compound & symmetry & system & method & remark & result \\
\hline
TiSTe & P2/m & - & rVV10 & - & density of electronic states g(E) within roughly 0.2 eV on either side of the Fermi level 0.364 states/eV per atom; Voigt–Reuss–Hill shear modulus 19.93 GPa; VRH-averaged elastic modulus E 50.47 GPa; Hill-averaged Poisson ratio 0.266 \\
V4ZnAlC2 & P-6m2 & +3% uniaxial strain along [1-100] & DFT-LDA & - & density of electronic states g(E) within roughly 0.2 eV on either side of the Fermi level 0.574 states/eV per atom \\
Au3Ni4In2 & C2/m & -1% biaxial strain in the (001) plane & r2SCAN meta-GGA & - & density of electronic states g(E) within roughly 0.2 eV on either side of the Fermi level 0.457 states/eV per atom; strain energy 2.128 meV atom⁻¹; average of the two in-plane principal stresses (tension taken as positive) -2.404 GPa \\
SrTiH$_{4}$ & R$\bar{3}$m & at 4 GPa & HSE06 hybrid DFT & - & density of electronic states g(E) within roughly 0.2 eV on either side of the Fermi level 0.180 states/eV per atom \\
VRuGa & P6$_{3}$/mmc & on the lattice of VNiGa & r2SCAN+rVV10 & - & density of electronic states g(E) within roughly 0.2 eV on either side of the Fermi level 0.563 states/eV per atom \\
USiS & P4/nmm & +1.6% biaxial strain in the (001) plane & PBEsol+SOC & - & density of electronic states g(E) within roughly 0.2 eV on either side of the Fermi level 1.686 states/eV per atom; maximum local spin moment 1.238 μB; largest orbital moment magnitude on any atom 1.609 μB \\
CrGa$_{2}$Bi$_{2}$ & Ibam & - & DFT (PBEsol) & - & density of electronic states g(E) within roughly 0.2 eV on either side of the Fermi level 0.259 states/eV per atom; spin polarization ratio near the Fermi energy -8.91 %; maximum local spin moment 2.016 μB \\
RhNi2Cu2Al5 & P4mm & +1% biaxial strain in the (001) plane, other dimensions held & DFT (PBEsol) & - & density of electronic states g(E) within roughly 0.2 eV on either side of the Fermi level 0.367 states/eV per atom; strain energy 2.617 meV atom⁻¹; average of the two in-plane principal stresses (tension taken as positive) 3.287 GPa \\
Ba6MgPbO2 & Fm-3m & +2% biaxial strain in the (001) plane & DFT (PBEsol) & - & density of electronic states g(E) within roughly 0.2 eV on either side of the Fermi level 0.958 states/eV per atom; strain energy 3.989 meV atom⁻¹; average of the two in-plane principal stresses (tension taken as positive) 0.938 GPa \\
CaLaCo4Ge4 & P4/mmm & - & HSE06 hybrid DFT & - & density of electronic states g(E) within roughly 0.2 eV on either side of the Fermi level 0.348 states/eV per atom \\
Ta$_{2}$NbIr$_{3}$In$_{3}$ & Amm2 & - & optB88-vdW & - & density of electronic states g(E) within roughly 0.2 eV on either side of the Fermi level 0.432 states/eV per atom \\
UNi$_{5}$Al$_{2}$ & I4/mmm & - & PBEsol+SOC & - & density of electronic states g(E) within roughly 0.2 eV on either side of the Fermi level 1.160 states/eV per atom; maximum local spin moment 0.832 μB; largest orbital moment magnitude on any atom 1.378 μB \\
Hf$_{3}$Pt$_{2}$NiAl$_{3}$ & P$\bar{6}$2m & - & DFT (PBEsol) & - & density of electronic states g(E) within roughly 0.2 eV on either side of the Fermi level 0.286 states/eV per atom \\
VFe3 & I4/mmm & - & DFT (PBEsol) & doubtful & density of electronic states g(E) within roughly 0.2 eV on either side of the Fermi level 0.837 states/eV per atom; mean carrier speed at the Fermi energy 3.442 10⁵ m/s; spin polarization ratio near the Fermi energy -44.07 %; maximum local spin moment 2.163 μB \\
Lu$_{5}$Se$_{4}$S & I4/mmm & - & r2SCAN meta-GGA & - & density of electronic states g(E) within roughly 0.2 eV on either side of the Fermi level 0.362 states/eV per atom \\
La2Co2Sn & R-3m & - & r2SCAN meta-GGA & - & density of electronic states g(E) within roughly 0.2 eV on either side of the Fermi level 0.966 states/eV per atom \\
Ba$_{2}$Ag$_{4}$In$_{3}$Ga & P$\bar{4}$m2 & +1% uniaxial strain along [110], other dimensions held & r2SCAN meta-GGA & - & density of electronic states g(E) within roughly 0.2 eV on either side of the Fermi level 0.646 states/eV per atom; strain energy 0.377 meV atom⁻¹; uniaxial stress (tension positive) 0.580 GPa \\
Cu$_{2}$HgSiSeTe$_{3}$ & Cm & - & rev-vdW-DF2 & - & density of electronic states g(E) within roughly 0.2 eV on either side of the Fermi level 0.033 states/eV per atom \\
Nb$_{2}$WCo$_{5}$ & Imm2 & on the lattice of Nb2WMo5 & r2SCAN+rVV10 & - & density of electronic states g(E) within roughly 0.2 eV on either side of the Fermi level 1.040 states/eV per atom; spin polarization ratio near the Fermi energy -16.57 %; maximum local spin moment 2.103 μB \\
GdPd$_{2}$P$_{2}$ & I4/mmm & - & HSE06 hybrid DFT & - & density of electronic states g(E) within roughly 0.2 eV on either side of the Fermi level 0.189 states/eV per atom; spin polarization ratio near the Fermi energy 0.57 %; maximum local spin moment 6.896 μB \\
BaSrPt2Ge6 & Amm2 & - & r2SCAN+SOC & doubtful & density of electronic states g(E) within roughly 0.2 eV on either side of the Fermi level 0.315 states/eV per atom \\
HfZr$_{3}$Sb$_{2}$P$_{2}$ & P3m1 & -1.5% biaxial strain in the (10-10) plane & DFT (PBEsol) & - & density of electronic states g(E) within roughly 0.2 eV on either side of the Fermi level 0.231 states/eV per atom; strain energy 6.140 meV atom⁻¹; average of the two in-plane principal stresses (tension taken as positive) -3.299 GPa \\
Ba$_{2}$SnP$_{2}$ & Immm & - & r2SCAN meta-GGA & - & density of electronic states g(E) within roughly 0.2 eV on either side of the Fermi level 0.196 states/eV per atom \\
BaFeN3 & Pmc21 & - & DFT (PBEsol) & - & density of electronic states g(E) within roughly 0.2 eV on either side of the Fermi level 0.289 states/eV per atom \\